First-principles data

r2SCAN+rVV10 gives monoclinic C7H10N2 [P21/c] a mean atomic volume of 8.6 A^3/atom.